crystal & space group & functional & remark & result & experiment \\
\hline
S & I4/mmm & r²SCAN+D3(BJ) & - & unit-cell parameter a 3.049 Å; c 9.492 Å; density ρ 2.414 g/cc; average nearest-neighbor distance ⟨dNN⟩ 1.879 Å; minimum first-shell distance around S 1.879 Å; longest S–neighbour distance in the first coordination sphere 1.879 Å & S (S8 molecular solid, Fddd): density 2.07 g/cm³ (298 K) \\
Au3Cu2Ge & No. 65 & DFT (LDA) & - & average volume per atom 14.9 Å3/atom & - \\
SrBaTe2O8 & No. 164 & DFT-PBEsol & - & ΔHf -1.71 eV atom⁻¹ & - \\
Cr2VB4 & No. 71 & RPA@PBEsol & doubtful: it includes the strain energy of another functional's geometry & ΔHf -0.59 eV atom⁻¹ & - \\